Calculated properties

clean molybdenum (110) surface, MoO2Cl2 adsorbed on a full inhibitor layer of ethanol (bound by EtOH → C2H5O* + ½ H2; 5.9 per nm²), less one molecule per cell,, simulation cell cross-section 1.54 nm²
functional: r²SCAN+rVV10
remark: the reference layer relaxed to a lower form
closest-contact distance r_min from adsorbate Mo to surface Mo: 2.52 Å
shortest adsorbate–surface O–Mo distance (O of the adsorbate, Mo of the surface): 2.00 Å
elevation of the precursor's Mo above the highest non-hydrogen atom of the undisturbed layer: -1.9 Å
Q_Bader(adsorbate): -1.97 e